First-principles data

Formula & Case & Method & Remark & ΔE$_{elec}$(triplet − quintet) [eV] \\
\hline
gaseous IrF2⁺ & quintet, cation of: iridium difluoride & B2GP-PLYP-D3(BJ)//ωB97X-D3(BJ) & the triplet is spin-contaminated, so the true gap may differ much & 0.39 \\
gaseous IrFCl⁺ & quintet, cation of: chlorofluoroiridium & B2GP-PLYP-D3(BJ)//ωB97X-D3(BJ) & the triplet is spin-contaminated, so the true gap may differ much & 0.36 \\